{"compound": "ZnPd6Si", "space_group": "I4/mmm", "method": "rev-vdW-DF2", "density of electronic states g(E) within roughly 0.2 eV on either side of the Fermi level [states/eV per atom]": 0.460}
{"compound": "Sn2Ti6O(111) surface", "space_group": "Fm-3m", "system": "9.5 Å thick layer", "method": "r2SCAN", "density of electronic states g(E) within roughly 0.2 eV on either side of the Fermi level [states/eV per atom]": 1.288}
{"compound": "PdSrSb(11-20) surface", "space_group": "P-6m2", "system": "6.8 Å thick layer", "method": "r2SCAN", "density of electronic states g(E) within roughly 0.2 eV on either side of the Fermi level [states/eV per atom]": 0.840}
{"compound": "NiMoTiHf", "system": "(110) slab, thickness ~9 Å, Fe replacing the outermost Ni atoms", "method": "PBEsol", "density of electronic states g(E) within roughly 0.2 eV on either side of the Fermi level [states/eV per atom]": 1.151, "near-E_F spin polarization [%]": -22.60, "maximum site-projected spin moment [μB]": 1.515}
{"compound": "Rh8W(110) surface", "space_group": "I4/mmm", "system": "11.4 Å thick layer", "method": "rev-vdW-DF2", "density of electronic states g(E) within roughly 0.2 eV on either side of the Fermi level [states/eV per atom]": 1.187}
{"compound": "CoIr2Sc3(010) surface", "space_group": "Cmmm", "system": "20.1 Å thick layer", "method": "HSE06", "density of electronic states g(E) within roughly 0.2 eV on either side of the Fermi level [states/eV per atom]": 0.262, "near-E_F spin polarization [%]": 22.10, "maximum site-projected spin moment [μB]": 1.823}
{"compound": "Al3Au2RhZrHf2(010) surface", "space_group": "Amm2", "system": "11.6 Å thick layer", "method": "r²SCAN+SOC", "density of electronic states g(E) within roughly 0.2 eV on either side of the Fermi level [states/eV per atom]": 0.494}
{"compound": "2H-niobium ditelluride", "system": "ultrathin sheet, 3L", "method": "LDA", "density of electronic states g(E) within roughly 0.2 eV on either side of the Fermi level [states/eV per atom]": 0.902}
{"compound": "VPdTe4", "space_group": "Cm", "system": "sheet, 1 layer", "method": "PBEsol", "density of electronic states g(E) within roughly 0.2 eV on either side of the Fermi level [states/eV per atom]": 0.830, "maximum site-projected spin moment [μB]": 0.000}
{"compound": "InRh2Ba", "system": "(10-10) slab, ≈12-Å-thick layer, indices in the ordered crystal's lattice basis", "method": "HSE12", "density of electronic states g(E) within roughly 0.2 eV on either side of the Fermi level [states/eV per atom]": 0.173}
{"compound": "PuOs2Si2", "space_group": "I4/mmm", "system": "(100) surface, 8.2 Å film", "method": "PBEsol", "density of electronic states g(E) within roughly 0.2 eV on either side of the Fermi level [states/eV per atom]": 2.153, "near-E_F spin polarization [%]": 67.91, "maximum site-projected spin moment [μB]": 4.982}
{"compound": "ordered Sn0.5Ge0.5", "space_group": "P6_3mc", "method": "vdW-DF3-opt1", "density of electronic states g(E) within roughly 0.2 eV on either side of the Fermi level [states/eV per atom]": 0.038}
{"compound": "TiNbMo", "space_group": "P3m1", "method": "rVV10", "density of electronic states g(E) within roughly 0.2 eV on either side of the Fermi level [states/eV per atom]": 1.238, "average band velocity magnitude at E_F [10⁵ m/s]": 3.150}
{"compound": "RuCaB(100) surface", "space_group": "P4/nmm", "system": "9.9 Å thick layer", "method": "PBEsol", "density of electronic states g(E) within roughly 0.2 eV on either side of the Fermi level [states/eV per atom]": 0.570}
{"compound": "FeMnTa2", "space_group": "Fm-3m", "method": "r²SCAN+SOC", "density of electronic states g(E) within roughly 0.2 eV on either side of the Fermi level [states/eV per atom]": 0.619, "maximum site-projected spin moment [μB]": 1.553, "magnitude of the largest atomic orbital magnetic moment [μB]": 0.041}
{"compound": "LaTe2S", "space_group": "Cmcm", "method": "rVV10", "density of electronic states g(E) within roughly 0.2 eV on either side of the Fermi level [states/eV per atom]": 0.178, "VRH shear modulus G [GPa]": 24.62, "E_VRH [GPa]": 62.54, "Poisson's ratio (Hill)": 0.270}
{"compound": "Al2Ag2Ba", "space_group": "P4/nmm", "method": "SOGGA", "density of electronic states g(E) within roughly 0.2 eV on either side of the Fermi level [states/eV per atom]": 0.675}
{"compound": "CuNiHfMg(110) surface", "space_group": "F-43m", "system": "8.8 Å thick layer", "method": "LDA", "density of electronic states g(E) within roughly 0.2 eV on either side of the Fermi level [states/eV per atom]": 0.774}
{"compound": "AlPtBa2", "space_group": "R3m", "method": "HSEsol", "density of electronic states g(E) within roughly 0.2 eV on either side of the Fermi level [states/eV per atom]": 0.876}
{"compound": "PtIr5(100) surface", "space_group": "Cmmm", "system": "3.8 Å thick layer", "method": "HSEsol", "density of electronic states g(E) within roughly 0.2 eV on either side of the Fermi level [states/eV per atom]": 1.314}
{"compound": "ZrRuRhGa", "space_group": "F-43m", "system": "(110) surface, 8.8 Å film", "method": "HSE06", "density of electronic states g(E) within roughly 0.2 eV on either side of the Fermi level [states/eV per atom]": 0.307}
{"compound": "Sr4AuGa", "space_group": "P4/mmm", "method": "SOGGA", "density of electronic states g(E) within roughly 0.2 eV on either side of the Fermi level [states/eV per atom]": 0.918}
{"compound": "Pd6Ge2As", "space_group": "P-62m", "method": "PBEsol", "density of electronic states g(E) within roughly 0.2 eV on either side of the Fermi level [states/eV per atom]": 0.177}
{"compound": "CuAg9(110) surface", "space_group": "P4/mmm", "system": "8.1 Å thick layer", "method": "LDA", "density of electronic states g(E) within roughly 0.2 eV on either side of the Fermi level [states/eV per atom]": 0.296}
{"compound": "CoLaC(010) surface", "space_group": "P2_1/c", "system": "9.4 Å thick layer", "method": "HSE06", "density of electronic states g(E) within roughly 0.2 eV on either side of the Fermi level [states/eV per atom]": 0.158}
{"compound": "SnIrBaGe(100) surface", "space_group": "P4/nmm", "system": "6.3 Å thick layer", "method": "r²SCAN+D3(BJ)", "remark": "doubtful", "density of electronic states g(E) within roughly 0.2 eV on either side of the Fermi level [states/eV per atom]": 0.512}
{"compound": "CoIr2Ru", "space_group": "I4/mmm", "method": "BLYP", "density of electronic states g(E) within roughly 0.2 eV on either side of the Fermi level [states/eV per atom]": 1.259, "average band velocity magnitude at E_F [10⁵ m/s]": 4.251, "near-E_F spin polarization [%]": 0.22, "maximum site-projected spin moment [μB]": 0.367}
{"compound": "Sc4Ni5Zn", "space_group": "P4/mmm", "system": "(110) surface, 4.4 Å film", "method": "HSEsol", "remark": "doubtful", "density of electronic states g(E) within roughly 0.2 eV on either side of the Fermi level [states/eV per atom]": 0.540}
{"compound": "MoZrGe(001) surface", "space_group": "Pnma", "system": "16.6 Å thick layer", "method": "HSE12s", "density of electronic states g(E) within roughly 0.2 eV on either side of the Fermi level [states/eV per atom]": 0.484}
{"compound": "CuCo2Ti3(110) surface", "space_group": "P4/mmm", "system": "4.2 Å thick layer", "method": "LDA", "density of electronic states g(E) within roughly 0.2 eV on either side of the Fermi level [states/eV per atom]": 1.067, "maximum site-projected spin moment [μB]": 0.000}
{"compound": "AgPd2Ca3(110) surface", "space_group": "P4/mmm", "system": "7.5 Å thick layer", "method": "HSE06", "remark": "doubtful", "density of electronic states g(E) within roughly 0.2 eV on either side of the Fermi level [states/eV per atom]": 0.309}
{"compound": "YbGa2Al2", "space_group": "I4/mmm", "system": "(100) surface, 6.2 Å film", "method": "r2SCAN", "remark": "doubtful", "density of electronic states g(E) within roughly 0.2 eV on either side of the Fermi level [states/eV per atom]": 2.205}